First-principles data

vdW-DF-C09 gives a rhombohedral NiCo(10-11) slab (R-3m) (t_film = 8.5 Å) a DOS within ~0.2 eV of EF of 1.224 states/eV per atom, a spin polarization near EF of -73.46 % and a max. atomic spin moment ms of 1.721 Bohr magnetons.